compound	space group	case	theory	remark	result
rutile MgF2	-	(110) surface plane, thickness t = 9.8 Å	PBEsol	-	ionization potential 8.77 eV
tetragonal HfFe4Ge2	#136	-	PBEsol	-	average volume per atom 12.8 Å³/atom
triclinic BiNbO4	#2	-	BEEF-vdW	doubtful: it includes the strain energy of another functional's geometry	E_form -2.18 eV per atom
stannite-type Cu2HgSnTe4	-	Hg-site Ge, site fraction 1/4	r2SCAN+rVV10	doubtful	energy of substitution 0.88 eV
tetragonal VTaNbC3	#107	(110) surface plane, thickness t = 4.4 Å	r2SCAN	-	specific surface energy 1.67 J m⁻²
monoclinic ordered Ta1.25Nb0.75C	#8	neutral Nb vacancy (site 1 of 3), pure-element reservoirs, 36-atom supercell	MS-PBEl	doubtful: it includes the strain energy of another functional's geometry	E_form 4.99 eV
cubic NbRhCuIn	#216	Nb-site Hf, site fraction 1/8	AM05	doubtful: it includes the strain energy of another functional's geometry	energy of substitution -0.86 eV
Ta2Nb3CN4	P-6m2	Se substituting for N (next to 3 Nb and 3 Ta), 1 in 16	r2SCAN	-	energy of substitution 4.10 eV
ZrIr2Zn	Fm-3m	Au substituting for Ir, 1 in 16	r2SCAN	-	lattice constant a 6.321 Å; average of the 8 shortest interatomic distances from the doping site 2.766 Å; change in cell volume per atom 0.885 %
trigonal RbAg3Se2	#164	neutral Ag self-interstitial, pure-element reservoirs, 36-atom supercell	PBEsol	-	E_form 1.40 eV
orthorhombic Zr3WN6	#36	-	HSE06	-	lattice constant a 8.562 Å; length of lattice vector b 10.91 Å; c-axis lattice parameter 5.303 Å; density ρ 7.262 g/cc; average nearest-neighbor distance 1.977 Å; avg. distance from W to its 4 NNs 1.854 Å
Y2ScGa9	P4/mmm	Lu substituting for Y, 1 in 4	r2SCAN	-	density of states N(E) averaged over approximately EF ± 0.4 eV 0.356 states/eV per atom
hexagonal WMo2VTe8	#187	neutral Mo self-interstitial, periodic cell with 36 atoms	r2SCAN+rVV10	doubtful: the moment doesn't fit the electron count, so bands are partly filled on this k-mesh	M_tot per cell 0.625 μ_B; maximum local spin moment 0.261 μ_B
Cr2Ag2SbS6	C2/m	(010) surface, 16.1 Å film	LDA+U	-	net magnetic moment μ 0.45 μB per atom
Co3Si	I4/mmm	(100) surface, 5.3 Å film	EV93	-	net magnetic moment μ 0.97 μB per atom
θ-Al2O3	-	Al-site Pb (6-fold site), site fraction 1/12	r2SCAN	-	M_tot per cell 1 μ_B; maximum local spin moment 0.289 μ_B
hexagonal LaIr	#194	-	TM	doubtful: it includes the strain energy of another functional's geometry	E_form -0.51 eV per atom
SrRhZnIn	R3m	-	HISS	-	density of states N(E) averaged over approximately EF ± 0.4 eV 0.429 states/eV per atom
Cu3SbS4	Pmn21	Na substituting for Sb, 1 in 4	HSEsol	-	density of states N(E) averaged over approximately EF ± 0.4 eV 0.339 states/eV per atom
monoclinic Cd4ZnS4Te	#8	neutral Cd vacancy (site 2 of 4), pure-element reservoirs, 30-atom supercell	PBEsol	-	E_form 1.36 eV
monoclinic Sc3As2S	#15	-	r2SCAN	-	E_form -1.81 eV per atom
Ta2WSe4Te2	P3m1	neutral B interstitial, 36-atom cell, from the pure elements	r2SCAN+rVV10	doubtful: the cells may differ in a second way, such as a distortion that only some of them made, so their differences needn't come from the stated change	E_form 1.03 eV
monoclinic CdMg4ZnO6	#8	neutral Cd self-interstitial, pure-element reservoirs, 36-atom supercell	LDA	doubtful: it includes the strain energy of another functional's geometry	E_form 3.66 eV
orthorhombic Y2Pd3RhGe4	#21	Pd-site Ni (4-fold site), site fraction 1/9	r2SCAN+rVV10	-	density of states N(E) averaged over approximately EF ± 0.4 eV 0.503 states/eV per atom
trigonal Nb2VS6	#162	-	TM	-	density of states N(E) averaged over approximately EF ± 0.4 eV 0.510 states/eV per atom; spin polarization near the Fermi level 17.40 %; maximum local spin moment 1.337 μ_B
GdAuSn	P63mc	-	PBEsol	-	density of states N(E) averaged over approximately EF ± 0.2 eV 0.506 states/eV per atom; spin polarization near the Fermi level -59.58 %; maximum local spin moment 6.979 μ_B
monoclinic Al3BAs4	#8	-	PBEsol	-	E_form -0.20 eV per atom
tetragonal VRh2Ga	#123	(110) surface plane, thickness t = 7.9 Å	r2SCAN-L	-	calculated band gap 0.00 eV
BeZnS2	-	thin (010)-oriented layer, film thickness ca. 12 Å, Miller–Bravais indices {10-10} in the underlying hexagonal lattice	HSE06	-	electron affinity (EA) 2.40 eV
tetragonal LaYRu2Si2	#99	Y-site Gd, site fraction 1/4	HSEsol	-	density of states N(E) averaged over approximately EF ± 0.4 eV 0.499 states/eV per atom; spin polarization near the Fermi level -0.66 %; M_tot per cell 7.479 μ_B; maximum local spin moment 7.145 μ_B
orthorhombic Ra2MgSb2	#72	neutral Mg vacancy, pure-element reservoirs, 30-atom supercell	PBEsol	-	E_form 2.00 eV
post-perovskite CaIrO3	-	(110) surface plane, thickness t = 12.1 Å	BLYP	-	density of states N(E) averaged over approximately EF ± 0.2 eV 0.555 states/eV per atom